| Formula | Space group | Method | Calculated excess of the least direct gap over the band gap by G0W0 with spin-orbit coupling [eV] |
|---|---|---|---|
| zinc-blende indium phosphide | - | G0W0@r2SCAN (with r2SCAN's spin-orbit coupling added) | 0.00 |
| cubic Hf3N4 | I-43d | G0W0@r2SCAN (with r2SCAN's spin-orbit coupling added) | 0.00 |
| wolframite-type zinc molybdate | - | G0W0@r2SCAN (with r2SCAN's spin-orbit coupling added) | 0.00 |
| MgZnO2 | P3m1 | G0W0@r2SCAN (with r2SCAN's spin-orbit coupling added) | 0.00 |